Calculated properties

Within PBE0, In3N2P [P1] (remark: doubtful) is found to have a calculated widest gap near the Fermi level of 0.394 eV and a calculated gap between filled and empty levels of 0.394 eV.

Within EV93, a (110) surface slab of CaMg3Sr2 (thickness ≈ 9 Å, indices referred to the ordered cell, Na substituted for the outermost Ca) is found to have a work function of 2.56 eV.

Within r2SCAN-L, a neutral Pt vacancy (site 1 of 5) in Sc3TaPt12 [P4/mmm] (32-atom cell) is found to have a density of states within about 0.4 eV of the Fermi level of 0.460 states/eV per atom.

A neutral F vacancy in CaInVF6 [P312] (27-atom cell) was studied in DFT (PBEsol), where its calculated widest gap near the Fermi level equals 1.956 eV and its calculated gap between filled and empty levels equals 0.000 eV.

Within r2SCAN meta-GGA, the (11-20) Mn2SiY surface [R3m] (7.7 Å slab) (remark: doubtful) is found to have a net moment of 0.63 μB per atom.

Within r2SCAN meta-GGA, the (11-20) surface of Y2NiAs2 [P63/mmc] (8.1 Å film) is found to have an ionization potential of 3.76 eV.

Zn-site Cu in BaSn2Zn [C2/c] (1 in every 8 substituted) was studied in AM05, where its density of states within about 0.4 eV of the Fermi level equals 0.310 states/eV per atom.

ordered Zn0.2Cd0.2Hg0.6S0.2Te0.8 [Cm] was studied in Stillinger-Weber (force field), where its volume equals 30.6 Å³ per atom.